* Ga5InSb6 [P2], Ti_Ga (site 2 of 3), on 1 of 10 sublattice sites: HSE calculated widest DOS gap near the Fermi level EF 0.862 eV, calculated energy separation between the highest filled and lowest empty states 0.862 eV, net magnetic moment of the simulation cell (spin only) 1 Bohr magnetons, largest on-site spin moment 0.959 Bohr magnetons
* AlIn6P6Sb [R3m], neutral Vac_P (site 1 of 6), cell size N_atoms = 42: r²SCAN average outward relaxation of the first-neighbor shell around the defect -0.312 Å, largest host-atom relaxation distance 0.409 Å
* Al3B2P5 [R3m], neutral B_i, cell size N_atoms = 30: GGA-PBEsol (remark: doubtful) net magnetic moment of the simulation cell (spin only) 0.236 Bohr magnetons, largest on-site spin moment 0.011 Bohr magnetons
* Ca2N2Sr [P-3m1]: GGA-PBEsol bulk modulus B 69 GPa
* NbTa11 [Cmmm]: MN15-L density of states within about 0.4 eV of the Fermi energy 1.279 states/eV per atom
* In3Pt2 [P-3m1], (10-10) facet, 7.9 Å thick film: MACE-MPA-0 (machine-learned potential) surface energy σ 0.96 J/m2
* O3TiV [R-3], F_O, on 1 of 24 sublattice sites: HSE calculated widest DOS gap near the Fermi level EF 1.215 eV, calculated energy separation between the highest filled and lowest empty states 1.215 eV, net magnetic moment of the simulation cell (spin only) 1 Bohr magnetons, largest on-site spin moment 2.466 Bohr magnetons
* AuGe2LaPd [P4/nmm]: r²SCAN formation energy per atom -0.79 eV atom⁻¹